## bixbyite indium oxide [#206], nitrogen interstitial (N(i)), charge +2, spin 1/2, about C1 symmetry, nucleus: In with 5 O at 2.09 to 2.23 Å and 1 N at 2.29 Å, 2.29 Å from the atom with the most spin
DD-PBE0 on HSE06 geometries results
remark: the isotropic part lacks core polarization
A_iso(¹¹⁵In): 28.6 MHz
anisotropic ¹¹⁵In hyperfine interaction constant b (A∥ = a + 2b): 2.78 MHz